When the reaction NH2* → NH* + H* on Mo(111) is calculated with harmonic transition-state theory on optB88-vdW//rev-vdW-DF2 (remark: the same calculation in rev-vdW-DF2 missed its lab check on barriers), the log10 of the forward rate constant in s⁻¹ (200 °C) is 3.4, the log10 of the forward rate constant in s⁻¹ (300 °C) is 5.1, the log10 of the forward rate constant in s⁻¹ (400 °C) is 6.3 and the log10 of the backward rate constant in s⁻¹ (300 °C, per site at unit coverages) is 2.0.
When RhH(PF₃)* dissociation into RhH* and PF₃* on the Al/Rh-terminated RhAl(110) surface is calculated with r2SCAN+rVV10//rev-vdW-DF2 (remark: this method puts whole depositions too far uphill), the reaction energy (each species adsorbed separately) is 0.27 eV.
When Cr on Ge's site in diamond-cubic Ge (Fd-3m) (in its lowest form at each charge) is calculated with r2SCAN meta-GGA, the lowest principal value of the elastic dipole (positive if it expands the crystal) (charge -1, Fermi level at the valence band top) is -1.7 eV, the middle principal value of the elastic dipole (positive if it expands the crystal) (charge -1, Fermi level at the valence band top) is -0.9 eV and the highest principal value of the elastic dipole (positive if it expands the crystal) (charge -1, Fermi level at the valence band top) is 6.7 eV.
When Y/Al co-doped CaTiO₃ perovskite (4 Y replacing Ca and 4 Al replacing Ti per 8 f.u.) (one special quasirandom structure, stress-free) is calculated with DFT-LDA (remark: not checked against measurements; the perovskite cell's tilts and polarity may come from its cation order), the energy relative to 0.5 perovskite CaTiO3 + 0.5 perovskite YAlO3 is 55.2 meV per formula unit.
When the vacancy-arsenic pair (V_{O}–As_{Si}) in low quartz (silicon(IV) oxide) (net spin moment: 0 μB for charge +1, 1 μB for charge 0, metastable defect configuration for charge 0) is calculated with HSE06 hybrid DFT (remark: one vibration describes it poorly; from an extrapolated curve; such barriers missed their lab check, and real ones can be far lower), the classical capture barrier from the configuration-coordinate curves (electron capture at charge +1) is 0.08 eV and the Marcus capture barrier (electron capture at charge +1) is 0.02 eV.
We ran one-shot HSE06 on r2SCAN+rVV10 orbitals and geometries on a free-standing (111)-cut slab of Pbca TiO₂ (brookite) containing 4 layers of metal atoms (clean slab, indexed to a 9.2 × 5.4 × 5.1 Å bulk cell) (remark: not checked against measurements; one-shot gaps come out too wide in this compound; the k-mesh can miss a band edge) and found that its electron affinity (from the bulk band edge, mean of both faces) is 4.02 eV.
When the gas-phase reaction Ru(dmbd)(CO)2 + SiH3NHSiH3 → RuH(N(SiH3)2)(dmbd)(CO)2 (second reactant: a molecular model of an imide bridge; surface modeled: silicon nitride; dmbd: 2,3-dimethylbutadiene) is calculated with PW6B95-D3(BJ)//ωB97X-D3(BJ) (remark: not checked against measurements), the activation enthalpy at 298 K (from separated reactants, singlet path) is 60.2 kJ/mol.
We ran HSE06 ΔSCF on r2SCAN+rVV10 geometries on a C atom (bonded to 2 H and 2 C; one of 2 alike) of intact adsorbed BuNH2 on hydroxylated m-HfO₂(1̄11) with terminal and bridging OH coverages of 2.3 and 2.3 nm⁻² (θ = 0.76 nm⁻²) (remark: its lab check passed, but had no case like this) and found that its core-level C 1s binding energy (from the vacuum level of the adsorbate-free surface, calibrated to one measured line) is 290.25 eV.
We ran DFT-LDA on antiparallel 2L PtS₂ at the AbC AcB → AbC BaC sliding midpoint (under -2% biaxial strain, stacking listed bottom to top, anions in uppercase) (remark: not checked against measurements) and found that its energy relative to AbC AcB stacking is 27.30 meV per unit cell and its interlayer spacing between the facing atomic planes is 2.859 Å.
When a Zn atom (bonded to 4 O; to 5 O without the defect; 2.56 Å from the defect) at an O vacancy (charge +2; the missing O was bonded to 1 Ga and 3 Zn; nearest metals Zn at 2.2 Å, Zn at 2.4 Å, Ga at 2.4 Å, Zn at 2.6 Å and Ga at 3.1 Å) in amorphous In-Ga-Zn oxide (In:Ga:Zn = 1:1:4) is calculated with r2SCAN meta-GGA (remark: not checked against measurements; a learned potential made the glass; without the cell's charged background, about 0.2 eV higher per unit of positive charge; with the core hole its sign may differ), the initial-state Zn 1s binding-energy shift (relative to its element's mean in the defect-free film) is 0.41 eV and the initial-state Zn 1s binding-energy shift (relative to the same atom without the defect) is 0.31 eV.
We ran RPBE//rev-vdW-DF2 on the reaction RuCp2(g) + 5 H2(g) → Ru(s) + 5 C2H4(g) (remark: this method missed its lab check, putting depositions too far uphill) and found that its electronic reaction energy is -0.87 eV, its reaction free energy with each gas at 1 bar (200 °C) is -0.46 eV, its reaction free energy with each gas at 1 bar (300 °C) is -0.52 eV and its reaction free energy with each gas at 1 bar (400 °C) is -0.55 eV.
When an O atom (of a hydroxyl; neighbours Ga at 1.96 Å (which has 5 O), In at 2.37 Å (5 O), In at 2.40 Å (6 O); H at 0.976 Å; 0.98 Å from the defect) at interstitial H (charge +1; as a hydroxyl; nearest metals Ga at 2.4 Å, In at 2.6 Å, In at 2.7 Å, In at 3.0 Å and Ga at 3.3 Å) in a-InGaZnO (In:Ga:Zn = 2:2:1) is calculated with LAK with a full core hole on r2SCAN geometries (remark: such values missed their lab check; a learned potential made the glass; includes a lasting rearrangement of the glass), the shift of the onset of the O K-edge absorption (relative to the same atom without the defect) is 2.02 eV and the shift of the centroid of the O K-edge absorption (relative to the same atom without the defect) is 0.79 eV.